When hexagonal ScZrN2 (space group P6_3/mmc, no. 194) is calculated with PBEsol, the shear modulus μ is 170 GPa and the E-modulus is 411 GPa. We ran r²SCAN on tetragonal Ir5Al3 (space group P4/mmm, no. 123) and found that its shear modulus μ is 114 GPa and its E-modulus is 301 GPa. When Zr2BeBN (space group R3m) is calculated with r²SCAN, the shear modulus μ is 176 GPa and the E-modulus is 414 GPa. When HfCuSi (space group Pnma) is calculated with r²SCAN, the shear modulus μ is 95 GPa and the E-modulus is 238 GPa. We ran r²SCAN on orthorhombic Ga4BiSb3 (space group Pmn2_1, no. 31) and found that its shear modulus μ is 32 GPa and its E-modulus is 79 GPa. We ran r2SCAN+rVV10 on tetragonal Bi2InO6 (space group P4_2/mnm, no. 136) and found that its shear modulus μ is 58 GPa and its E-modulus is 156 GPa. We ran r²SCAN on trigonal Ca6N3IBr2 (space group P-3m1, no. 164) and found that its shear modulus μ is 39 GPa and its E-modulus is 96 GPa. When HfTa4MoAs6 (space group P3m1) is calculated with r²SCAN, the shear modulus μ is 110 GPa and the E-modulus is 272 GPa.